Calculated properties

[HSE] ordered Hf0.125Ti0.875O2 (P1), +1% uniaxial strain along [001]: calculated band-gap energy = 3.95 eV
[HSE] tetragonal tungsten bronze K3Li2Nb5O15 (P4/mbm), +3% biaxial strain in the (110) plane: effective mass of electrons = 0.53 m_0